We ran HSE06 on r²SCAN geometries on an O atom (bonded to 1 In, 1 Ga and 1 Zn; 3.32 Å from the defect) at interstitial H (charge +1; as a hydroxyl; nearest metals Zn at 2.5 Å, Zn at 2.6 Å, In at 2.8 Å, Zn at 2.8 Å and Zn at 2.9 Å) in In-Ga-Zn oxide (amorphous, 1:1:2 metal atomic ratio) (remark: such values missed their lab check; a learned potential made the glass) and found that its ¹⁷O quadrupolar coupling constant C_Q is 4.58 MHz.